DFT results

With rev-vdW-DF2, we obtain for HfVS4 in P-3m1 (-2.4% biaxial strain parallel to (0001)) a length of lattice vector a of 3.368 Å, a cell length c of 11.50 Å, a crystal density of 5.258 g cm⁻³, a mean nearest-neighbor separation of 2.441 Å, a minimum first-shell coordination distance d_min of S of 2.387 Å and a longest S–neighbour distance in the first coordination sphere of 2.495 Å.
With LDA, we obtain for Cs4NiAs2Cl12 in R-3m a total magnetic moment per atom of 0.1 μ_B/atom.
With r2SCAN, we obtain for scandium orthoniobate (ScNbO4) in P-4m2 (lattice parameters set to YNbO4 values) (remark: doubtful) a hole conductivity effective mass (directional harmonic mean) of 1.776 m0.
When unstrained ZnTe (cubic, F-43m) is measured, the density is 5.636 g/cm³ (single crystal, 298 K). Calculations on ZnTe in F-43m (+2.25% biaxial strain in the (001) plane) with PBEsol yield a crystal density of 5.631 g cm⁻³, a mean nearest-neighbor separation of 2.645 Å, a minimum first-shell coordination distance d_min of Zn of 2.645 Å, a longest Zn–neighbour distance in the first coordination sphere of 2.645 Å and a strain perpendicular to the (001) plane of -2.573 %.
Calculations on Rb2CuSbCl6 in P-3m1 (at 6 GPa) with PBEsol yield an average volume per atom of 22 Å^3/atom.
With PET-MAD-S 1.6 (machine-learned potential), we obtain for Pd2Mg3 in P-3m1 a GH of 28.69 GPa, an isotropic Young's modulus in the Voigt–Reuss–Hill (VRH) scheme of 75.65 GPa, a single-crystal elastic constant C11 of 103.5 GPa, a single-crystal elastic constant C12 of 55.19 GPa, a single-crystal elastic constant C13 of 46.30 GPa and a single-crystal elastic constant C33 of 123.5 GPa.
Calculations on PdCu5Sn2 in Pm (+1% strain along [100], no Poisson relaxation) with r2SCAN yield a mean nearest-neighbor separation of 2.637 Å, a minimum first-shell coordination distance d_min of Cu of 2.582 Å and a longest Cu–neighbour distance in the first coordination sphere of 2.981 Å.
With MACE-MPA-0 (machine-learned potential), we obtain for RuCoNiSi6 in Imm2 a B0 of 170 GPa.
Calculations on GaVS4 in Cmcm (-1.6% biaxial strain parallel to (001)) with PBEsol yield a longest V–neighbour distance in the first coordination sphere of 2.205 Å and a strain perpendicular to the (001) plane of 0.817 %.
With PBEsol, we obtain for V2GeO in Cmmm an electronic DOS in a window of about ±0.2 eV centered on the Fermi energy of 0.725 states/eV per atom and an avg. Fermi velocity vF of 2.998 10⁵ m/s.
Experimentally, unstrained LuRu3B2 (hexagonal CeCo3B2 type, P6/mmm) has a = 5.454 Å. With r2SCAN, we obtain for LuRu3B2 in P6/mmm (+3% biaxial strain parallel to (0001)) a length of lattice vector a of 5.609 Å, a cell length c of 2.955 Å, a crystal density of 10.31 g cm⁻³, a mean nearest-neighbor separation of 2.319 Å, a minimum first-shell coordination distance d_min of Lu of 2.955 Å and a longest Lu–neighbour distance in the first coordination sphere of 3.238 Å.
With GW (G0W0@PBE), we obtain for calcite-type magnesium carbonate (uniaxial strain ∥ [11-20]: +3.6%) a computed lowest direct bandgap of 8.726 eV.
With PET-OMat-S (machine-learned potential), we obtain for TiVO4 in Cmmm (+0.5% biaxial strain in the (010) plane) an average volume per atom of 11 Å^3/atom.
With PBE+D3(BJ), we obtain for W2Re2S5Se3 in P3m1 an average volume per atom of 18 Å^3/atom.
With MACE-MPA-0 (machine-learned potential), we obtain for NiCoO2 in R-3m (+1.5% biaxial strain in the (0001) plane) an average volume per atom of 11 Å^3/atom.
With PBEsol+SOC, we obtain for PtAu in P4/mmm (+0.5% biaxial strain parallel to (110)) an electronic DOS in a window of about ±0.2 eV centered on the Fermi energy of 0.719 states/eV per atom and an avg. Fermi velocity vF of 5.166 10⁵ m/s.
Calculations on Sc3LaN in Pm-3m with RPBE yield a heat of formation of -0.4 eV/atom.
Calculations on ordered Mg0.5Zn0.5O in R-3m with PBEsol yield an energy per atom referenced to the C2 structure of -17.87 meV/atom.
With PBEsol, we obtain for Na4CuPdF8 in P-1 a computed E_gap of 0.4 eV.
With PBEsol, we obtain for wurtzite GaSb in P63mc (+3.6% biaxial strain in the (0001) plane) a strain perpendicular to the (0001) plane of -1.466 %.
Calculations on BeS2 in Cccm with PBEsol (remark: doubtful) yield a low-frequency dielectric constant of 9.
Calculations on ordered Si0.5Ge0.5 in R3m (-3% biaxial strain in (11-20), no Poisson relaxation) with PBE (remark: doubtful: the gap is so narrow that the bands may be crossed or inverted) yield a computed lowest direct bandgap of 0.757 eV.
With PBE, we obtain for ZrTiNb2N4 in C2/m (uniaxial strain ∥ [100]: -1%) an electronic DOS in a window of about ±0.2 eV centered on the Fermi energy of 0.333 states/eV per atom, an energy relative to the unstrained structure of 1.079 meV/atom and a tension-positive uniaxial stress of -3.241 GPa.
With WC, we obtain for CdMnS2 in P3m1 (remark: not the ground state) a largest local spin magnetic moment μ_spin of 4.190 μB.